Computed values

1. SiH₂I₂ on Co/Si-terminated CoSi(100) with 3.4 preadsorbed CO per nm², cell cross-section 1.17 nm^2: rev-vdW-DF2 (remark: this method missed its lab check on clean surfaces; an adsorbed state may be short-lived; an adsorbate has partly split; it may split as it lands) change in adsorbate binding energy from the clean surface (positive = weakened, negative = strengthened) 0.13 eV